La/H co-doped ZrO2 (antipolar o-phase, Pbca, 6.25% La on cation sites, 3.12% H on anion sites) (zero stress, one Zr30La2O62H2 special quasirandom structure (SQS)) was studied in HSE06 on r2SCAN+rVV10 geometries (remark: not checked against measurements), where its calculated band gap (counting any defect levels) equals 5.23 eV.

Within HSE06 on r2SCAN+rVV10 geometries, monoclinic P21/c HfO2 co-doped with Sc (12.5%) and Mo (6.25%) on the cation sublattice (zero stress, one Hf26Sc4Mo2O64 special quasirandom structure (SQS)) (remark: not checked against measurements) is found to have a calculated band gap (counting any defect levels) of 2.90 eV.

Within HSE06 on r2SCAN+rVV10 geometries, layer-doped t-HfO2 (P42/nmc, La cation fraction 12.5%, adjacent cation planes parallel to the polar phase's ac plane filled in succession, charge compensated by vacancies on 3.12% of the O sublattice) (Hf28La4O62 supercell, zero stress) (remark: not checked against measurements; the tetragonal cell is distorted, and is tetragonal only on average) is found to have a calculated band gap (counting any defect levels) of 5.46 eV.

Al/P co-substituted Pca2₁ Hf0.5Zr0.5O2 (Al on 6.25% of cation sites, P on 6.25% of cation sites) (zero stress, one Hf14Zr14Al2P2O64 special quasirandom structure (SQS)) was studied in HSE06 (remark: not checked against measurements), where its calculated band gap (counting any defect levels) equals 5.46 eV.